We ran r2SCAN+rVV10 on trigonal Ni5AgIn9 (space group P31m) and found that its volume is 18.0 Å³/atom.

We ran PET-OMat-S (machine-learned potential) on AgSbSn (space group R-3m) (remark: doubtful: it relaxed to a cell whose proportions differ from the given one's by over 8%) and found that its formation energy is 0.06 eV/atom.

We ran GW (G₀W₀@r2SCAN) on orthorhombic Ba3ZrTi2O9 (space group Amm2) and found that its calculated smallest direct gap is 3.656 eV.

When monoclinic Ga3Al3Sb2PAs3 (space group Cm) (-1.5% uniaxial strain along [100]) is calculated with optB88-vdW, the hole mass (harmonic mean over directions) is 0.157 m_e.

When tetragonal AgAuGa2Se4 (space group I-4) (+1.5% uniaxial strain along [100]) is calculated with SevenNet-l3i5 (machine-learned potential), the volume is 25.8 Å³/atom.

When MgVH6 (space group R-3m) is calculated with r2SCAN, the volume is 7.3 Å³/atom.

We ran r2SCAN on orthorhombic MoCoGe (space group Pnma) and found that its volume is 13.2 Å³/atom.

When orthorhombic ordered In0.5Al0.5P0.25As0.75 (space group Cmm2) (+3% biaxial strain in the (001) plane) is calculated with mBEEF, the calculated smallest direct gap is 1.298 eV.